Computed values

With r2SCAN, we obtain for orthorhombic B2 Co1 Mn1 W2 (space group Pmc21) a calculated band gap of 0.00 eV.

Calculations on BaHfSe3 (space group Pnma) (start: r²SCAN) with GW (G₀W₀@r2SCAN) yield a calculated band gap of 1.52 eV.

Calculations on monoclinic Co1 Ni3 Si4 (space group Pm) with r2SCAN yield a calculated band gap of 0.00 eV.

Calculations on triclinic Nb11 Si16 Zr9 (space group P-1) (no spin) with r2SCAN yield a calculated band gap of 0.00 eV.

With HSE06, we obtain for baddeleyite-type TiO2 (space group P21/c) a calculated band gap of 3.84 eV. In the lab, TiO2 (phase not stated) shows a band gap of 3.0 eV (bulk).

Calculations on tetragonal Cu1 Pt1 S2 (space group P42/m) with r2SCAN+rVV10 yield a calculated band gap of 0.00 eV.

Calculations on trigonal O2 Ru34 Si1 (space group P-3m1) with r2SCAN yield a calculated band gap of 0.00 eV.

Calculations on tetragonal Mo5 Si2 (space group I41/amd) with r2SCAN yield a calculated band gap of 0.00 eV.

Calculations on triclinic Al3 N5 Sr3 (space group P-1) with HSE06 yield a calculated band gap of 3.38 eV.

With r2SCAN+U, we obtain for triclinic As2 Cu2 Mn1 O8 Zn1 (space group P-1) a calculated band gap of 0.72 eV.

Calculations on tetragonal La2 Pd2 S5 (space group I4/m) with r2SCAN+rVV10 yield a calculated band gap of 0.36 eV.

Calculations on Pr2B4O8ICl (space group P1) with HSE06 (remark: 4f levels left out) yield a calculated band gap of 3.67 eV.